HLE17 gives a (110) film of V5Cr3 (about 8 Å thick) a density of states within about 0.2 eV of the Fermi energy of 1.068 states/eV per atom.
HSE06 predicts that Zn substituting for Ag (next to 6 Ag and 3 Se) in CsAg3Se2 in C2/m (1 in 18) has a calculated widest band gap in the vicinity of the Fermi level of 0.875 eV and a calculated energy gap between occupied and unoccupied states of 0.000 eV.
rSCAN predicts that the (11-20) face of PdLiKCl<sub>6</sub> in P312 (film thickness 9.4 Å) has an electron affinity χ of 7.08 eV.
LDA predicts that AlSi2O6 in C222 has a density of states within about 0.4 eV of the Fermi energy of 0.574 states/eV per atom.
r²SCAN gives GaAlSr<sub>4</sub>Te<sub>8</sub> in Pm an average bond length from Ga to its 4 closest atoms of 2.621 Å and an average bond length from Al to its 4 closest atoms of 2.610 Å.
PBEsol gives Fe substituting for Cu (next to 3 In and 6 Y) in YCuIn in P31m (1 in 9) a density of states within about 0.4 eV of the Fermi energy of 0.593 states/eV per atom, a spin polarization near the Fermi level of -9.79 %, a total spin moment m<sub>s</sub> of the cell of 0.613 μ_B and a largest atomic spin magnetic moment of 0.900 μ_B.
Experimentally, bulk CoTi (Pm-3m) has a band gap of 0 eV (a metal, no gap). HSE06 predicts that the (100) face of CoTi in Pnma (film thickness 13.0 Å) has a calculated energy gap of 0.00 eV.
r²SCAN gives the (110) face of ZnCo<sub>2</sub>Ge in P4/mmm (film thickness 10.0 Å) a density of states within about 0.2 eV of the Fermi energy of 0.653 states/eV per atom.
PBEsol predicts that the (11-20) face of Zr<sub>2</sub>B in R3m (film thickness 6.3 Å) (remark: doubtful: the cells may differ in a second way, such as a distortion that only some of them made, so their differences needn't come from the stated change) has a density of states within about 0.2 eV of the Fermi energy of 0.992 states/eV per atom.
PBEsol gives Ta<sub>Mn</sub> in L10 MnPt (sublattice concentration 1/16) (remark: doubtful: the run may have ended in a false, metastable or unconverged electronic or spin state) a density of states within about 0.4 eV of the Fermi energy of 0.588 states/eV per atom.
MEAM (force field) predicts that PtCo<sub>7</sub> in Fm-3m has an average volume per atom of 12.1 Å³ per atom.
SCAN+rVV10 predicts that the (10-10) face of In<sub>3</sub>RhIr<sub>2</sub>Mg<sub>3</sub> in P-62m (film thickness 19.9 Å) has a work function φ of 4.26 eV.
r²SCAN gives As substituting for Si in YAu2Si2 in I4/mmm (1 in 10) a lattice parameter a of 4.263 Å, a length of lattice vector c of 10.27 Å, an average of the 5 shortest interatomic distances from the doping site of 2.730 Å and a volume change per atom of 1.470 %.
LDA predicts that Hf<sub>Ti</sub> in TiCu<sub>2</sub>Ag<sub>2</sub>S<sub>4</sub> in I-42m (sublattice concentration 1/4) (remark: doubtful: it includes the strain energy of another functional's geometry) has a substitution energy of 0.12 eV.
r²SCAN gives the (110) surface of TiMnAl2 in P4/mmm (3.9 Å film) a work function φ of 4.17 eV.
rev-vdW-DF2 predicts that Li<sub>Zn</sub> in Zn<sub>2</sub>Cu<sub>2</sub>Ca<sub>3</sub>Sb<sub>4</sub> in P-3m1 (sublattice concentration 1/6) (remark: doubtful: it includes the strain energy of another functional's geometry) has a substitution energy of -0.98 eV.